With MACE-MPA-0 (machine-learned potential), we obtain for Al at the Si position in Cr5BSi3 [No. 193] (substitution level 1/12) a ΔE_sub of 0.55 eV.

With r2SCAN meta-GGA, we obtain for In at the Hf position (8-fold site) in Hf3GeO8 [No. 121] (substitution level 1/12) (remark: doubtful) a ΔE_sub of 8.46 eV.

Calculations on Ge substituting for Al in AgZn2AlO4 [I-42m] (1 in 4) with r2SCAN meta-GGA yield a ΔE_sub of 4.01 eV.

Calculations on Ni substituting for Cu (5-fold site) in Sr2AgCu3P4 [C222] (1 in 9) with MACE-MPA-0 (machine-learned potential) yield a ΔE_sub of -0.79 eV.

With r2SCAN+rVV10, we obtain for Zn at the Al position in Y3AlN [No. 221] (substitution level 1/7) a ΔE_sub of 0.51 eV.

With r2SCAN meta-GGA, we obtain for F at the O position (4-fold site) in Rb2Li2ThO4 [No. 12] (substitution level 1/16) a ΔE_sub of 0.99 eV.

With r2SCAN meta-GGA, we obtain for Bi at the Sb position in TiV5Sb2 [No. 115] (substitution level 1/8) a ΔE_sub of 1.41 eV.

With PET-OMat-S (machine-learned potential), we obtain for Ni at the Fe position in TaVFe4 [No. 216] (substitution level 1/16) a ΔE_sub of 0.05 eV.